Calculations on Ba₂Bi₃Pd₅ (Ibam, No. 72) with r²SCAN+rVV10 yield a DOS(E_F) of 0.65 per eV per atom.
With r2SCAN, we obtain for La3ZnAl2 (P4/mmm) a DOS(E_F) of 0.69 per eV per atom.
With r2SCAN, we obtain for ordered Zr₀.₇₅Ti₀.₂₅Zn₂ (R3m, No. 160) a DOS(E_F) of 0.43 per eV per atom.
Calculations on Ra3OsO6 (I4/m) with r2SCAN yield a DOS(E_F) of 0.24 per eV per atom.
With r²SCAN+rVV10, we obtain for La2IrTe (R3m) a DOS(E_F) of 0.80 per eV per atom.
Calculations on AlCr₅Nb₆ (Immm, No. 71) with r2SCAN yield a DOS(E_F) of 0.78 per eV per atom.
Calculations on InPRa (Pnma, No. 62) with r²SCAN+rVV10 yield a DOS(E_F) of 0.034 per eV per atom.
Calculations on Mg₂MnN₄Sr (Pmn2₁, No. 31) with r2SCAN yield a DOS(E_F) of 0.091 per eV per atom.
Calculations on Cu₃S₄Si (I-42m, No. 121) with r2SCAN yield a DOS(E_F) of 0.83 per eV per atom.
Calculations on AlCr₃ (Pm-3n, No. 223) with r2SCAN yield a DOS(E_F) of 0.37 per eV per atom.
Calculations on Rh₇Sb₆Sc₄ (Im-3m, No. 229) with r2SCAN yield a DOS(E_F) of 0.51 per eV per atom.
With r2SCAN, we obtain for AsPV (C2/m, No. 12) a DOS(E_F) of 0.13 per eV per atom.
Calculations on PtRe₆Rh (P-6m2, No. 187) with r2SCAN yield a DOS(E_F) of 0.51 per eV per atom.
With r2SCAN, we obtain for Ti₂W (I4/mmm, No. 139) a DOS(E_F) of 1.15 per eV per atom.
Calculations on Ca₁₂Cu₆In (Im-3, No. 204) with r2SCAN yield a DOS(E_F) of 0.76 per eV per atom.
With r2SCAN, we obtain for LaCoAl (C2/m) a DOS(E_F) of 0.64 per eV per atom.
Calculations on Ir₅PZr (P4/mmm, No. 123) with r2SCAN yield a DOS(E_F) of 0.42 per eV per atom.
With r2SCAN, we obtain for CoSc₆Zn₃ (P2₁/m, No. 11) a DOS(E_F) of 0.62 per eV per atom.
With r2SCAN, we obtain for Al₂BRu₂Sr (P4/mmm, No. 123) a DOS(E_F) of 0.37 per eV per atom.
Calculations on LaSc2Co (P4/mmm) with r2SCAN yield a DOS(E_F) of 0.86 per eV per atom.
Calculations on ScHfFeNi (P4mm) with r2SCAN yield a DOS(E_F) of 0.47 per eV per atom.
With r2SCAN, we obtain for CGaTaV (P6₃mc, No. 186) a DOS(E_F) of 0.45 per eV per atom.
Calculations on HfNbMo4 (F-43m) with r2SCAN yield a DOS(E_F) of 0.56 per eV per atom.
With r2SCAN, we obtain for Al₄Ir₂LaRh (R-3m, No. 166) a DOS(E_F) of 0.35 per eV per atom.